Calculated properties

## CoSn4 (space group Ccce), (010) surface, 23.0 Å film
DFT (r2SCAN) results
remark: doubtful: this method may have relaxed the cell to another structure than the given one
density of states within about 0.2 eV of the Fermi energy: 0.428 states/eV per atom

## IrCo2Ni (space group P-6m2)
DFT-PBEsol results
density of states within about 0.2 eV of the Fermi energy: 1.264 states/eV per atom
average Fermi velocity: 2.619 10⁵ m/s
degree of spin polarisation around EF: -23.77 %
Hill-averaged shear modulus GH: 125.8 GPa
isotropic Young's modulus in the Voigt–Reuss–Hill (VRH) scheme: 324.3 GPa
second-order elastic constant C11: 458.1 GPa